Calculated properties

According to rev-vdW-DF2, SrZnOTe [R3m] has a volume per atom of 23.4 Å^3/atom.
According to DFT-r2SCAN, GaAlSb2 [P-4m2] has a calculated band gap of 0.74 eV.
According to DFT-r2SCAN, the Cs₃F₆Nb₂O₆Sb(010) surface [P2/c, #13] has a valence band maximum below the vacuum level of 4.14 eV.
At the r2SCAN+U level, niobium vanadium oxide (NbV₃O₁₀) [P2₁, #4] shows a shear elastic modulus of 36 GPa and a Young's modulus of 78 GPa.
At the DFT-r2SCAN level, intermetallic TiCu₇ [Fm3̄m, #225] shows a crystal density of 8.37 g/cm^3, a cohesive energy of 3.90 eV/atom and a D(EF) of 0.711 per eV per atom.
According to perturbation theory (r2SCAN+U), copper gold oxide (CuAuO₂) [P2₁/c, #14] (temperature: 600, bands: hse06, carriers: holes, doping: 19) has a high-frequency dielectric constant used as input to AMSET of 11.2.
According to DFT-r2SCAN, AlAsO₄ (aluminum orthoarsenate) [I4₁md, #109] has a crystal density of 5.12 g/cm^3, a formation energy ΔEcp relative to the most competing phases of 22 meV per atom and a cohesive energy of 5.12 eV/atom. When AlAsO4 (trigonal, P3121) is measured, the density is 3.36 g/cm³ (293 K, X-ray density).
According to DFT-r2SCAN, the (41-50) surface of MgBe13Te14 [P3] has an E_surf of 0.37 J/m2.
According to r2SCAN+rVV10, the defect chalcopyrite Al₂CdTe₄(110) surface (remark: may be polar) has an E_surf of 0.60 J/m2.
According to DFT-HSE06, Sr2TmTaO6 [P21/c] (remark: 4f levels left out) has a calculated band gap of 5.51 eV.
At the r2SCAN, for the best-conducting or the mean polarisation level, zinc aluminum oxide (Zn₁₅Al₄O₂₀) [I4̄, #82] shows an energy of the first plasmon for the polarisation of highest conductivity or averaged over polarisations of 1.59 eV.
According to DFT-PBEsol, Ba₂O₄Sb [I4/mmm, #139] has a K0 of 106 GPa.
According to DFT-r2SCAN, chalcopyrite zinc germanium diarsenide has a formation energy from the elements of -0.23 eV/atom. When ZnGeAs2 (I-42d) is measured, the formation enthalpy is -73.2 kJ/mol.
According to HSE06 with spin-orbit coupling where it matters, averaged at 300 K, over all directions, AlPSi [P3m1, #156] has an average effective mass of holes with the HSE06 hybrid functional of 0.74 m_e.
At the DFT-r2SCAN level, the (102) surface of ScGaAl2O6 [Pna21] shows an E_surf of 1.63 J/m2.
At the Boltzmann equation in r2SCAN+U+rVV10 level, Na2TiCl6 [P-3m1] (temperature: 300) shows an average κL at 300 K (r2SCAN+U+vdW) of 0.94 W m-1 K-1, a lattice thermal conductivity along the least conductive direction at 300 K (BTE, r2SCAN+U) of 0.89 W m-1 K-1, a lattice thermal conductivity anisotropy κ_max/κ_min at 300 K (r2SCAN+U, BTE) of 1.08, an average frequency-normalised phonon broadening at 300 K from r2SCAN+U Boltzmann transport calculations of 6.90 % and a proportion of κ_lat due to intermode phonon tunnelling at 300 K (Boltzmann transport, r²SCAN+U) of 45.00 %.
At the HSE06+D3 level, COS [R3m] shows a calculated direct band gap of 6.25 eV, a crystal density of 1.54 g/cm^3 and a formation energy ΔEcp relative to the most competing phases of 197 meV per atom.
According to DFT-r2SCAN, manganese vanadium oxide (MnVO₃) [Cc, #9] has a crystal density of 5.07 g/cm^3, a formation energy ΔEcp relative to the most competing phases of 46 meV per atom and a cohesive energy of 5.64 eV/atom.
According to AMSET without the carriers' screening of phonons (r2SCAN's bands fitted to HSE06's, with spin-orbit coupling), Mg4HgCd2ZnSb16 [I222] (temperature: 600, bands: hse06, carriers: holes, doping: 19) has an AMSET thermopower at 600 K for 10¹⁹ cm⁻³ hole doping of 438 μV K⁻¹, an AMSET-calculated p-type power factor maximized over carrier concentration at 600 K of 32.9 μW/(cm K²), a maximum p-type power factor along the best axis at 600 K from AMSET of 38.4 μW/(cm K²), a p-type power factor anisotropy at 600 K (AMSET, best-axis peak over worst-axis value at the same doping) of 1.5 and a maximum p-type thermoelectric figure of merit at 600 K (assumed κL) of 1.19.
According to DFT-r2SCAN, Co3RuB4 [Pm] has a K0 of 290 GPa.
According to DFT-r2SCAN, nickel iridium oxide (NiIrO₄) [Cmmm, #65] has a K0 of 201 GPa.
According to DFT-r2SCAN, ruthenium hafnium silicide (Ru₂HfSi) [Fm3̄m, #225] (temperature: 300) has a lattice thermal conductivity along the c axis at 300 K (BTE, r2SCAN) of 15.62 W m-1 K-1.
At the r2SCAN+rVV10 level, the O₄SSi(010) surface [Pna2₁, #33] shows an E_surf of 0.67 J/m2.
According to the bands' velocities (r2SCAN, with PBEsol's spin-orbit correction), intermetallic MgCu₂Sn [P6₃/mmc, #194] (spin-orbit: if heavy) has a plasma energy ħω_p calculated with r2SCAN, including any SOC shift of 5.09 eV.